Cs2Li2FeO4 in P-1, #2 by hybrid DFT (HSE06) -> computed band gap 2.53 eV
BiInSn2Te5 in Cmc2_1, #36 by hybrid DFT (HSE06) -> computed band gap 1.22 eV